First-principles data

formula, space group, case, functional, ²⁷Al nuclear quadrupole coupling constant (NQCC) [MHz], asymmetry parameter of the electric-field-gradient (EFG) tensor, integrated spin magnetization in the atom's Voronoi volume [electrons]
wurtzite AlN, "P63mc, No. 186", "Y atom occupying an Al lattice site (Y_{Al}), charge +1, spin 1/2, about Cs symmetry, nucleus: Al with 4 N at 1.86 to 1.90 Å, 5.27 Å from the atom with the most spin, mean of 2 alike", DFT-HSE06, 2.39, 0.72, 0.000